DFT results

Within r2SCAN meta-GGA, an O atom (bonded to 1 In, 1 Ga and 1 Zn; 2.71 Å from the defect) at interstitial H (charge -1; as H on metal; nearest metals Zn at 1.7 Å, In at 1.8 Å, Zn at 2.9 Å, Ga at 3.2 Å and In at 3.4 Å) in a-InGaZnO₄ model prepared by cooling at 270 K/ps (remark: such values missed their lab check; a learned potential made the glass; usually not the lowest form at this charge; includes a lasting rearrangement of the glass) is found to have a NQCC C_Q for ¹⁷O of 4.11 MHz and a quadrupole asymmetry parameter η of 0.72.

Within PBE0-D3(BJ), the gas-phase reaction RhCp(CO)(OH2) → RhCp(CO) + H2O is found to have an initial-state Rh-O bond length for the ligand that is lost of 2.206 Å, an overall Wiberg-Mayer bond order between the leaving ligand and the rest of the complex of 0.25, a relaxed bond force constant k_relaxed for the bond that dissociates of 88 N/m, a Bader charge of the leaving ligand in the reactant of 0.08 e and a De to unrelaxed fragments of 82 kJ mol⁻¹.

A Feᵢ center in Si (net spin moment: 3 μB for charge +1, 2 μB for charge 0) was studied in HSE06 hybrid DFT (remark: this level is far from its measurements; such barriers missed their lab check, and real ones can be far lower), where its height of the crossing point above the initial-state minimum in the configuration coordinate diagram, electron capture at q = +1 equals 0.25 eV, its Marcus barrier height for electron trapping at the defect with charge +1 equals 0.21 eV and its activation barrier for capture of a hole at charge 0, Marcus model equals 1.02 eV.

Within LAK on r2SCAN geometries, a Ga atom (bonded to 4 O; 2.29 Å from the defect) at interstitial H (charge +1; as a hydroxyl; nearest metals Ga at 2.3 Å, Ga at 2.3 Å, Zn at 2.4 Å, Zn at 2.5 Å and In at 2.6 Å) in amorphous 2:2:1 indium-gallium-zinc oxide (remark: such values missed their lab check; a learned potential made the glass; includes a lasting rearrangement of the glass) is found to have a nuclear quadrupole coupling constant C_Q of ⁷¹Ga of 24.5 MHz.

Within HSE06 hybrid DFT, freestanding 1T-ZrSe₂ monolayer with one H adatom (remark: such sites, shapes and spins missed their lab check) is found to have a h_H above the outer atomic plane (q = -1) of 0.59 Å and a q_Bader(H), charge state -1 of -0.33 e.

Within PBE0-D3(BJ) on r2SCAN+rVV10 geometries, the reaction Hf-O + NH3 → Hf-NH2 + H-O of one molecule with one Hf-O bond in amorphous-phase HfSiO₄ (one site chosen for a low-lying TS, d(Hf–O) = 1.93 Å, ∠Hf–O–Hf = 144°, 6 O on the attacked Hf, 2 Hf on the leaving O) (remark: a learned potential made the glass; the attacked bond doesn't fully break) is found to have a theoretical supercell bandgap at the Γ point in the transition state of 6.62 eV and a theoretical HOMO–LUMO gap of the product cell at Γ of 6.63 eV.

the splitting of a free, rearranged BBrI₂⁺ ion into neutral BBrI and a singly charged iodine cation was studied in ωB97M-V//ωB97X-D3(BJ) (remark: not checked against measurements), where its energy of dissociation at 0 K equals 4.36 eV.

Within r2SCAN meta-GGA, Hᵢ diffusion in tetragonal AlTi in P4/mmm (highest-energy transition state of (001) in-plane migration, H with 1 Al and 2 Ti neighbors) (remark: run without spin, though r2SCAN would give the crystal moments; rough, from a coarse k-mesh) is found to have a V_rel of 3.7 Å^3.

Within transition-state theory with Eckart tunneling on ωB97M-V//ωB97X-D3(BJ), the gas-phase silylation WF6 + SiH4 → W(SiH3)F5 + HF (remark: not checked against measurements) is found to have a base-10 logarithm of the high-pressure-limit probability of reaction per collision at 100 °C of -34.2, a base-10 logarithm of the high-pressure-limit probability of reaction per collision at 200 °C of -27.7, a base-10 logarithm of the high-pressure-limit probability of reaction per collision at 300 °C of -23.4 and a base-10 logarithm of the high-pressure-limit probability of reaction per collision at 400 °C of -20.3.

Within DFT (PBEsol), the band of the skeletal bend at CH bonded to two C (mixed with the skeletal bend at C bonded to two C and N; the 3rd highest in wavenumber of 3 such; one mode per cell) at the reacting site after the step OH* + aniline → NHPh* + H2O on hydroxylated (1̄11) surface of monoclinic HfO₂ with 2.3 terminal OH/nm² and 2.3 bridging OH/nm² (simulation cell of 1.3 nm²) (remark: such values missed their lab check in r2SCAN+rVV10; the product may have lower forms) is found to have a ν̃_harm of 407 cm⁻¹.

Within r2SCAN-D4//ωB97X-D3(BJ), the gas-phase dissociative ionization e⁻ + HfCl3(OCH2CF3) → HfCl3 + OCH2CF3⁺ (rearranged) + 2 e⁻ (remark: not checked against measurements) is found to have a thermochemical reaction threshold ΔE(0 K) of 13.15 eV.

Within r2SCAN+rVV10, one Cr atom on free-standing monolayer h-BN with a single B vacancy, at 2% biaxial tension (remark: this method missed its lab check) is found to have an Eb at the lowest-energy site, relative to the free atom (positive = bound) of 9.20 eV, an energy of the transition state for crossing the sheet, with the free atom as zero of -7.93 eV, an energy at the most stable site relative to bulk Cr of -5.45 eV and an ETS for penetration vs. bulk Cr of -4.18 eV.

Within transition-state theory on PBEsol, a Co adatom on Rh(111) (remark: the same calculation in r2SCAN+rVV10 missed its lab check on barriers) is found to have a hop frequency per pathway in the easiest direction at 25 °C of 9.5e+08 s⁻¹, a hop frequency per pathway in the easiest direction at 100 °C of 4.8e+09 s⁻¹, a hop frequency per pathway in the easiest direction at 250 °C of 3.1e+10 s⁻¹ and a hop frequency per pathway in the easiest direction at 400 °C of 8.6e+10 s⁻¹.

O on N's site next to Si on N's site in β-Si3N4 in P63/m (in its lowest form at each charge) was studied in HSE06 hybrid DFT (remark: the supercell may bias an open shell's anisotropy; not checked against measurements), where its lowest principal elastic dipole moment at charge -1 and EF = Ev (positive sign: defect expands the lattice) equals 11.5 eV, its intermediate principal value of the force dipole tensor (elastic dipole, positive for dilation of the crystal) in the -1 charge state, EF at the valence band top equals 23.5 eV and its largest elastic dipole eigenvalue at charge -1, Fermi energy at the valence-band maximum (positive if the lattice expands) equals 47.0 eV.

Within DFT (PBEsol), polar orthorhombic (Pca21) ZrO2 with Ce on 12.5% of the cation sites ((111) film at +2% biaxial strain, one quasi-random Zr28Ce4O64 cell) (remark: not checked against measurements) is found to have a unit-cell edge length a of 5.332 Å, a b-axis lattice parameter of 5.145 Å and a cell length c of 5.162 Å.

wurtzite-structure AlN with an overall cation-site B fraction of 25% and the dopants placed only in every other basal plane (Al₃₆B₁₂N₄₈ periodic cell, no epitaxial constraint, relaxed lattice, free of domain walls) was studied in HSE06 hybrid DFT (remark: the same calculation in r2SCAN+rVV10 missed its lab check), where its piezoelectric coefficient d33 equals 4.7 pm/V, its piezoelectric coefficient d31 equals -1.9 pm/V, its piezoelectric coefficient d15 equals -1.9 pm/V and its thin-film piezoelectric coefficient d33,f along c, substrate-clamped equals 3.65 pm/V.